Computed values

| Formula | Symmetry | Case | Theory | Remark | Electron work function (of the face with O) [eV] |
|---|---|---|---|---|---|
| cubic Rh (rhodium) | Fm3̄m, #225 | cleavage along a (111) plane decorated with O interstitials, 1 O per 4 primitive in-plane unit cells (planar density 4.0 × 10¹⁴ cm⁻²), electrically neutral cell, cleaved between layers initially 2.19 Å apart, O on the relaxed fracture surface | r2SCAN meta-GGA | r2SCAN probably overstates the clean faces' magnetism | 5.7 |